Calculations on Rb4Ti3Si4O16 in R3m with r²SCAN yield a net magnetic moment of 0.00 μB/atom.

With r2SCANh, we obtain for ordered SiSe0.5S1.5 in F222 a volume of 26.9 Å³/atom.